Simulation summary

formula & space group & functional & remark & result \\
\hline
tetragonal Ba2Pt4Ga3Sn & P-4m2 & r2SCAN meta-GGA & - & interband imaginary permittivity ε″ at 0.5 eV 72; interband imaginary permittivity ε″ at 0.75 eV 40; interband imaginary permittivity ε″ at 1 eV 37; interband imaginary permittivity ε″ at 1.25 eV 27; interband imaginary permittivity ε″ at 1.5 eV 22; interband imaginary permittivity ε″ at 2 eV 15 \\
orthorhombic CaY3Se4 & Cmmm & r2SCAN meta-GGA & - & mean Ca Bader volume 13.4 Å³; mean Y Bader volume 16.3 Å³; mean Se Bader volume 32.9 Å³ \\
tetragonal TiTa5W2 & I4/mmm & r2SCAN meta-GGA & - & Ti 3d contribution to N(E_F) in states per eV per Ti atom 1.74; Ta 5d contribution to N(E_F) in states per eV per Ta atom 0.91; W 5d contribution to N(E_F) in states per eV per W atom 0.87 \\
LaAg2 & Cmcm & r2SCAN meta-GGA & - & volume 23 A^3/atom \\
tetragonal HfPd6Au & P4/mmm & r2SCAN meta-GGA & metallic, and in good metals electrons carry most of the heat & B/G ratio 3.09; longitudinal wave speed c_L 4.42 km s⁻¹; transverse elastic wave velocity v_t 2.10 km s⁻¹; average speed of sound 2.36 km s⁻¹; Debye temperature (Θ_D) 281 K; minimum phonon thermal conductivity 0.77 W m⁻¹ K⁻¹ \\
tetragonal CuAg3Zn4 & P4/mmm & r2SCAN meta-GGA & - & wavelength of the reflectance dip 420 nm; minimum reflectance of the dip 56 % \\
Hf2BBi & P63/mmc & r2SCAN meta-GGA & - & Hf 5d contribution to N(E_F) in states per eV per Hf atom 0.63; B 2p contribution to N(E_F) in states per eV per B atom 0.11; Bi 6s contribution to N(E_F) in states per eV per Bi atom 0.016; Bi 6p contribution to N(E_F) in states per eV per Bi atom 0.43 \\
monoclinic CsTi3O(PO4)(P2O7)2 & Cm & HSE06 hybrid DFT & - & theoretical band gap 4.6 eV \\
trigonal Mg3IrCu2 & P-3m1 & r2SCAN meta-GGA & - & Drude plasma frequency 5.47 eV; root mean square (RMS) electron velocity on the Fermi surface 7.66 ×10⁵ m/s; interconnect figure of merit ρλ 13.2 ×10⁻¹⁶ Ω m²; lowest free-carrier plasma energy 5.02 eV; maximum plasma frequency 5.69 eV; ρλ product along the best axis 12.4 ×10⁻¹⁶ Ω m² \\
trigonal Sr6Pt2Ag & P-31m & r2SCAN meta-GGA & - & n(Pt 5d) per atom summed over filled states 9.6; occupied Pt 5d band center relative to the Fermi level -2.89 eV; n(Ag 4d) per atom summed over filled states 9.9; occupied Ag 4d band center relative to the Fermi level -4.99 eV \\
monoclinic Co6OF11 & C2 & r2SCAN+U & - & μ_0M_s 0.057 T \\
tetragonal Sr2Pd3Ga4Si & P-4m2 & r2SCAN meta-GGA & - & density of states at the Fermi level 0.46 per eV per atom \\
AgRe2O8 & P-1 & r2SCAN+rVV10 & - & E_VBM − E_VBM(opposite spin) 0.14 eV; energy separation between the spin-up and spin-down conduction band minima 2.70 eV \\
CsInGa2Cl8 & P-3 & r2SCAN+rVV10 & - & occupied Ga 4s band centre relative to the VBM -8.64 eV; n(Ga 4p) per atom summed over filled states 1.5; n(Cl 3p) per atom summed over filled states 5.4; occupied Cl 3p band centre relative to the VBM -2.44 eV \\
orthorhombic Ba3Sr5Mo8O24 & P222 & r2SCAN+U & - & n(Ba 5p) per atom summed over filled states 5.9; occupied Ba 5p band centre relative to the VBM -12.45 eV; n(Mo 4d) per atom summed over filled states 3.8; occupied Mo 4d band centre relative to the VBM -4.36 eV; n(O 2p) per atom summed over filled states 5.1; occupied O 2p band centre relative to the VBM -4.27 eV \\
Tl2WOF5 & I4mm & r2SCAN+U+rVV10 shifted to the HSE06 gap & - & ordinary index n_o at 589 nm (E ⊥ c) 1.85; c-axis refractive index at 589 nm 1.96 \\
orthorhombic Sc4RhCu3 & Pmmm & r2SCAN meta-GGA & - & density of states at the Fermi level 0.69 per eV per atom \\
tetragonal FeVSe2 & P-4m2 & r2SCAN+rVV10 & - & interband ε_2 averaged over 800–2500 nm 7.1 \\
rhombohedral LaSc2Fe9 & R-3m & r2SCAN meta-GGA & - & La 5d contribution to N(E_F) in states per eV per La atom 0.28; La 4f contribution to N(E_F) in states per eV per La atom 0.089; Sc 3d contribution to N(E_F) in states per eV per Sc atom 0.47; Fe 3d contribution to N(E_F) in states per eV per Fe atom 0.50 \\
Sc2ZrZn5 & I4/mmm & r2SCAN meta-GGA & - & n(Sc 3d) per atom summed over filled states 2.3; occupied Sc 3d band center relative to the Fermi level -1.75 eV; n(Zr 4d) per atom summed over filled states 4.0; occupied Zr 4d band center relative to the Fermi level -2.26 eV; n(Zn 3d) per atom summed over filled states 9.9; occupied Zn 3d band center relative to the Fermi level -7.63 eV \\
tetragonal TiNiIrGa & I-4m2 & r2SCAN meta-GGA & - & volume 13 A^3/atom \\
monoclinic C5H11NNiO7S & P21 & r2SCAN+rVV10 & - & theoretical band gap 3.4 eV \\
Mo3Te2S4 & P3m1 & r2SCAN+rVV10 & - & L* (CIELAB colour) 70; CIELAB a* 0.00; b* value -6; CIELAB chroma C* 6 \\
rhombohedral Sr7Y6F31 & R3 & r2SCAN meta-GGA & - & mean Sr Bader volume 15.8 Å³; mean Y Bader volume 12.5 Å³; mean F Bader volume 13.0 Å³ \\
triclinic CdGe2O5 & P-1 & r2SCAN meta-GGA & - & mean Cd Bader volume 14.0 Å³; mean Ge Bader volume 6.8 Å³; mean O Bader volume 12.5 Å³ \\
cubic ScHfNiPt & F-43m & r2SCAN meta-GGA & - & interband imaginary permittivity ε″ at 0.5 eV 80; interband imaginary permittivity ε″ at 0.75 eV 23; interband imaginary permittivity ε″ at 1 eV 14; interband imaginary permittivity ε″ at 1.25 eV 8.6; interband imaginary permittivity ε″ at 1.5 eV 7.9; interband imaginary permittivity ε″ at 2 eV 8.8 \\
orthorhombic YPtIn4 & Cmcm & r2SCAN meta-GGA & - & average net Bader charge per Y atom 1.65 e; average net Bader charge per Pt atom -1.60 e; average net Bader charge per In atom -0.01 e \\
Y3BiSe2 & P-3m1 & r2SCAN+rVV10 & - & mean Y Bader volume 16.6 Å³; mean Bi Bader volume 41.2 Å³; mean Se Bader volume 32.4 Å³ \\
tetragonal TiNbAl6 & P4/mmm & r2SCAN meta-GGA & - & L* (CIELAB colour) 78; CIELAB a* -2; b* value -3; CIELAB chroma C* 4 \\
monoclinic YBS3 & P21/c & r2SCAN meta-GGA & - & elastic constant C46 4.3 GPa \\
NaCu3VS4 & P-43m & r2SCAN meta-GGA & - & V–S nearest-neighbor distance 2.21 Å; Cu–S nearest-neighbor distance 2.36 Å; Na–S nearest-neighbor distance 2.63 Å \\
tetragonal ZrRuIr2 & P4/mmm & r2SCAN meta-GGA & - & reflectivity (450 nm) 51 %; reflectivity (550 nm) 55 %; reflectivity (633 nm) 62 %; reflectivity (650 nm) 62 % \\